{"compound": "Li₃Y₃NpTe₈", "space_group": "R-3m, No. 166", "method": "r2SCAN+rVV10", "electron effective mass [m0]": 4.30}
{"compound": "NiAuF₆", "space_group": "R-3, No. 148", "method": "r2SCAN+U", "electron effective mass [m0]": 3.30}
{"compound": "CsCaVS₄", "space_group": "P2₁/m, No. 11", "method": "r2SCAN+rVV10", "electron effective mass [m0]": 2.00}
{"compound": "Ga₂SeS₂", "space_group": "I4₁md, No. 109", "method": "r2SCAN+rVV10", "electron effective mass [m0]": 0.50}